Calculated properties

compound & case & functional & remark & ¹³C Fermi contact term a [MHz] & axial component b of the carbon-13 hyperfine tensor (A∥ = a + 2b) [MHz] & N↑ − N↓ in the atom's Voronoi cell [electrons] & local s-channel spin population (PAW-sphere projection) [electrons] & atomic p spin population ρ_p (PAW sphere) [electrons] \\
\hline
4H-SiC & N-N pair (Nᵢ–Nᵢ), 4H polytype, charge -1, spin 1/2, about C1 symmetry, nucleus: C with 4 Si at 1.83 to 1.96 Å, 2.3 Å from the atom with the most spin & DFT-HSE06 & this charge is never the stable one & 77.7 & 11.5 & 0.117 & 0.013 & 0.065 \\